Crystal, Space group, Case, Theory, Result
ordered Cs₀.₅Rb₀.₅CO₂(100), Pmc2₁, -, r²SCAN+rVV10, surface energy σ 0.40 J/m2
Th₆Zn₃Ga₂Al₂Si₇, P3m1, -, DFT (r2SCAN), formation energy per atom -0.56 eV per atom
litharge (PbO), -, (001)-oriented surface, "HSE06, as a correction to r²SCAN+rVV10", HSE06-calculated ionization energy (IE) 4.45 eV; hybrid-functional (HSE06) electron affinity at the most stable facet 2.69 eV
Cu16Cd8GeSi8Te7S24, Cm, -, r²SCANh, crystallographic density Dx 4.79 g/cm³; energy relative to competing phases 80 meV per atom